DFT results

CoPt₂Ni₃Si₆ in P4mm | DFT (r2SCAN) | density of states within about 0.4 eV of the Fermi energy 0.251 states/eV per atom
Hf4Pd2AgAu5 in I4mm, I4mm order with 40% unlike pairs | LAK | density of states within about 0.4 eV of the Fermi energy 0.278 states/eV per atom
Cr3AgSe8 in C2/m, spins ferromagnetic | r2SCAN+rVV10 | density of states within about 0.4 eV of the Fermi energy 0.393 states/eV per atom | electron spin polarization in an energy window around E_F 49.69 % | highest spin magnetic moment among all atomic sites 3.141 μB
TiNb₂WCo₂ in I4mm | DFT (r2SCAN) | density of states within about 0.4 eV of the Fermi energy 1.041 states/eV per atom
Hf₃TiC₂S₂ in P3m1 | AM05 | density of states within about 0.4 eV of the Fermi energy 0.237 states/eV per atom
La₆GeTe₃S₂ in C2/m | hybrid DFT (HSE06) | density of states within about 0.4 eV of the Fermi energy 0.365 states/eV per atom
YNiAl₃ in Pnma, +1.5% strain along [010], no Poisson relaxation | DFT (PBEsol) | density of states within about 0.4 eV of the Fermi energy 0.452 states/eV per atom | E(ε) − E(0) 2.212 meV/atom | axial stress under uniaxial loading (tensile positive) 2.867 GPa
LuScTe2 in P-3m1 | DFT (LDA) | density of states within about 0.4 eV of the Fermi energy 0.535 states/eV per atom
NbMo₂O₈ in P3̄m1 | hybrid DFT (HSE06) | density of states within about 0.4 eV of the Fermi energy 0.211 states/eV per atom
HfTiIr₄Zn₂ in I4̄m2, biaxial ε_∥ = +0.8%, (001) plane | DFT (r2SCAN) | density of states within about 0.4 eV of the Fermi energy 0.370 states/eV per atom | E(ε) − E(0) 1.158 meV/atom | average in-plane stress (tensile positive) 1.859 GPa
HfZrTi2Nb4Ge4 in Amm2, at 4 GPa | TM | density of states within about 0.4 eV of the Fermi energy 0.543 states/eV per atom
VZnHgGa in Pmmm | r2SCAN+rVV10 | density of states within about 0.4 eV of the Fermi energy 0.456 states/eV per atom
MnNi₂In₃ in P4/mmm, at a pressure of 4.5 GPa | hybrid DFT (HSE06) | density of states within about 0.4 eV of the Fermi energy 0.293 states/eV per atom | highest spin magnetic moment among all atomic sites 4.294 μB
ZrVMo₂N₄ in P2/m, ordered, space group P2/m, 67% unlike pairs | DFT (r2SCAN) | density of states within about 0.4 eV of the Fermi energy 0.448 states/eV per atom | energy measured from that of the P2/m ordering with an unlike-pair fraction of 44% -3.915 meV/atom
RhSn₂ in Cmce, biaxial ε_∥ = +1%, (010) plane | TM | density of states within about 0.4 eV of the Fermi energy 0.386 states/eV per atom
Ag3AuSb4Te4 in P1, P1 order | DFT (r2SCAN) | density of states within about 0.4 eV of the Fermi energy 0.277 states/eV per atom
Mg₂ScNi₉ in R3̄m, ε_biax = +2% in the (0001) plane, all other strains zero | DFT (PBEsol) | density of states within about 0.4 eV of the Fermi energy 1.099 states/eV per atom | electron spin polarization in an energy window around E_F -17.46 % | highest spin magnetic moment among all atomic sites 0.232 μB | E(ε) − E(0) 10.11 meV/atom | average in-plane stress (tensile positive) 6.639 GPa
Sr3FeRuO8 in R3m | DFT (PBEsol) | density of states within about 0.4 eV of the Fermi energy 0.610 states/eV per atom | electron spin polarization in an energy window around E_F -19.66 % | highest spin magnetic moment among all atomic sites 0.500 μB
Fe₃Mn₂Pt₄Ag₃ in P2/m | hybrid DFT (HSE06) | density of states within about 0.4 eV of the Fermi energy 0.261 states/eV per atom | electron spin polarization in an energy window around E_F -22.75 % | highest spin magnetic moment among all atomic sites 4.308 μB
Zr4Ta2SiC4 in C2/m, at 8 GPa | hybrid DFT (HSE06) | density of states within about 0.4 eV of the Fermi energy 0.268 states/eV per atom
NbMoW₂Ru₄Co₈ in I4mm, at a pressure of 7.5 GPa | DFT (PBEsol) | density of states within about 0.4 eV of the Fermi energy 0.859 states/eV per atom
ordered Al₀.₅Ga₀.₅B₂ in Immm | hybrid DFT (HSE06) | density of states within about 0.4 eV of the Fermi energy 0.114 states/eV per atom
Ta₃HfO₈ in Cmmm | r2SCAN-L (remark: doubtful: the cells may differ in a second way, such as a distortion that only some of them made, so their differences needn't come from the stated change) | density of states within about 0.4 eV of the Fermi energy 0.925 states/eV per atom
AgNi3Cu2 in P-3m1 | HSEsol (remark: doubtful: the cell isn't fully relaxed) | density of states within about 0.4 eV of the Fermi energy 0.302 states/eV per atom | electron spin polarization in an energy window around E_F -19.81 % | highest spin magnetic moment among all atomic sites 0.928 μB